DFT results

compound & symmetry & case & method & remark & result \\
\hline
hexagonal C1 Co1 N2 & P63/mmc, No. 194 & - & GGA-PBEsol & - & DOS within ~0.4 eV of E_F 0.401 states/eV per atom \\
trigonal Ge4 Ni4 Pt3 & P3m1, No. 156 & uniaxially strained by +2.4% along [0001], zero transverse strain & SOGGA & - & DOS within ~0.4 eV of E_F 0.451 states/eV per atom \\
hexagonal Au1 Cd1 Sb1 & P63mc, No. 186 & - & MACE-MPA-0 (machine-learned potential) & - & bulk modulus 58 GPa \\
Mg2ScSbO6 & R3 & - & WC & doubtful: it includes the strain energy of another functional's geometry & E_form -2.5 eV/atom \\